Formula & Space group & Theory & Result \\
\hline
Ca2 Ga1 Ir2 Mg3 & #8 & DFT-r2SCAN & elastic modulus c$_{44}$ 46.2 GPa; elastic modulus c$_{55}$ 22.3 GPa; elastic modulus c$_{66}$ 30.8 GPa; elastic modulus c$_{15}$ -4.6 GPa; elastic modulus c$_{25}$ 3.5 GPa; elastic modulus c$_{35}$ -4.7 GPa \\
Ba2 Ge2 Se5 & #62 & r2SCAN+rVV10 & elastic modulus c$_{11}$ 57.0 GPa; elastic modulus c$_{12}$ 16.1 GPa; elastic modulus c$_{13}$ 15.7 GPa; elastic modulus c$_{22}$ 50.1 GPa; elastic modulus c$_{23}$ 26.2 GPa; elastic modulus c$_{33}$ 41.9 GPa \\
Ag2 In1 Te3 & #9 & r2SCAN+rVV10 & elastic modulus c$_{11}$ 61.7 GPa; elastic modulus c$_{12}$ 39.5 GPa; elastic modulus c$_{13}$ 38.7 GPa; elastic modulus c$_{22}$ 61.6 GPa; elastic modulus c$_{23}$ 37.7 GPa; elastic modulus c$_{33}$ 62.1 GPa \\
CuHg2AlS4 & I-4 & DFT-r2SCAN & elastic modulus c$_{16}$ -0.7 GPa \\
Ca8 Mg2 Zn1 & #12 & DFT-r2SCAN & elastic modulus c$_{44}$ 10.5 GPa; elastic modulus c$_{55}$ 7.5 GPa; elastic modulus c$_{66}$ 10.1 GPa; elastic modulus c$_{15}$ -2.2 GPa; elastic modulus c$_{25}$ 2.1 GPa; elastic modulus c$_{35}$ -0.1 GPa \\
Ca5 Sb1 Si2 & #140 & DFT-r2SCAN & elastic modulus c$_{11}$ 94.7 GPa; elastic modulus c$_{12}$ 22.4 GPa; elastic modulus c$_{13}$ 24.6 GPa; elastic modulus c$_{33}$ 66.3 GPa; elastic modulus c$_{44}$ 36.1 GPa; elastic modulus c$_{66}$ 39.8 GPa \\
Sr3Au2Ga4 & C2/m & DFT-r2SCAN & elastic modulus c$_{46}$ -2.9 GPa \\
Cr1 Mo2 V2 & #63 & DFT-r2SCAN & elastic modulus c$_{11}$ 295 GPa; elastic modulus c$_{12}$ 91.4 GPa; elastic modulus c$_{13}$ 166 GPa; elastic modulus c$_{22}$ 360 GPa; elastic modulus c$_{23}$ 103 GPa; elastic modulus c$_{33}$ 304 GPa \\
Ag4 F2 O1 & #12 & DFT-r2SCAN & elastic modulus c$_{11}$ 133 GPa; elastic modulus c$_{12}$ 57.2 GPa; elastic modulus c$_{13}$ 83.4 GPa; elastic modulus c$_{22}$ 92.0 GPa; elastic modulus c$_{23}$ 69.3 GPa; elastic modulus c$_{33}$ 117 GPa \\
C2 Na1 O6 Rh1 & #148 & DFT-r2SCAN & elastic modulus c$_{11}$ 207 GPa; elastic modulus c$_{12}$ 57.9 GPa; elastic modulus c$_{13}$ 46.5 GPa; elastic modulus c$_{33}$ 73.8 GPa; elastic modulus c$_{44}$ 32.3 GPa; elastic modulus c$_{14}$ 17.9 GPa \\
Hf3 La4 O12 & #2 & DFT-r2SCAN & elastic modulus c$_{44}$ 69.8 GPa; elastic modulus c$_{55}$ 59.9 GPa; elastic modulus c$_{66}$ 71.5 GPa; elastic modulus c$_{14}$ -5.1 GPa; elastic modulus c$_{15}$ 6.4 GPa; elastic modulus c$_{16}$ -11.3 GPa \\
Ca1 Si1 Zn3 & #74 & DFT-r2SCAN & elastic modulus c$_{44}$ 40.8 GPa; elastic modulus c$_{55}$ 34.0 GPa; elastic modulus c$_{66}$ 34.2 GPa \\
Ni1 Zr3 & #63 & DFT-r2SCAN & elastic modulus c$_{11}$ 173 GPa; elastic modulus c$_{12}$ 68.2 GPa; elastic modulus c$_{13}$ 87.1 GPa; elastic modulus c$_{22}$ 141 GPa; elastic modulus c$_{23}$ 92.3 GPa; elastic modulus c$_{33}$ 156 GPa \\
Nb2 Pd1 Zr2 & #139 & DFT-r2SCAN & elastic modulus c$_{11}$ 218 GPa; elastic modulus c$_{12}$ 111 GPa; elastic modulus c$_{13}$ 108 GPa; elastic modulus c$_{33}$ 209 GPa; elastic modulus c$_{44}$ 42.6 GPa; elastic modulus c$_{66}$ 43.1 GPa \\
InMoO4 & P21/c & r2SCAN+U & elastic modulus c$_{11}$ 242 GPa; elastic modulus c$_{12}$ 136 GPa; elastic modulus c$_{13}$ 118 GPa; elastic modulus c$_{22}$ 288 GPa; elastic modulus c$_{23}$ 119 GPa; elastic modulus c$_{33}$ 271 GPa \\
Al1 As2 Ti6 & #189 & DFT-r2SCAN & elastic modulus c$_{11}$ 244 GPa; elastic modulus c$_{12}$ 95.6 GPa; elastic modulus c$_{13}$ 96.4 GPa; elastic modulus c$_{33}$ 166 GPa; elastic modulus c$_{44}$ 84.6 GPa \\